Simulation summary

* AgInI4 (P2/m): PET-OMAD-S+D3(BJ) (machine-learned potential) compression modulus 25 GPa
* SrCa3Sc2Ru2O12 (R3): SevenNet-l3i5 (machine-learned potential) compression modulus 142 GPa
* MnFe2 (P-3m1): MEAM (force field) compression modulus 155 GPa
* ordered Ge0.75Si0.25O2 (P2/m): MACE-MPA-0 (machine-learned potential) compression modulus 222 GPa
* SnSiGe2 (P-4m2): PBEsol compression modulus 64 GPa
* Ag5Cl3IBr (Imm2): PET-OMAD-S (machine-learned potential) compression modulus 50 GPa
* Ni5Pt3GeSi7 (Pm): PET-OMat-S (machine-learned potential) compression modulus 163 GPa
* CrMoN2 (P3m1): MACE-MPA-0 (machine-learned potential) compression modulus 365 GPa
* ZrTaWMoAl12 (Pmm2): MACE-MPA-0 (machine-learned potential) compression modulus 150 GPa
* B3As2N (Cmc21): PBEsol compression modulus 187 GPa
* Ga6AsP4N (P1): PET-MAD-S 1.6 (machine-learned potential) compression modulus 87 GPa
* ordered Sn0.75Si0.25C (P-43m): MACE-MPA-0+D3(BJ) (machine-learned potential) compression modulus 172 GPa
* Ta2NbVO8 (C222): SevenNet-0 (machine-learned potential) compression modulus 134 GPa
* RuRhCo2 (P4/mmm): PBE compression modulus 236 GPa
* K2AgAuO4 (P-1): PBE compression modulus 60 GPa
* Mn2CoNi (P4/mmm): MACE-MPA-0 (machine-learned potential) compression modulus 161 GPa